crystal; system; method; electron affinity [eV]; lab value
rhombohedral In2O3(0001) surface; t_film = 7.3 Å; DFT-PBEsol; 5.2; In2O3 (Ia-3): electron affinity = 4.5 eV
LiMgN; (101)-cut slab, thickness ≈ 12 Å, Ag substituted for the outermost Li; DFT-HSE06; 2.7; -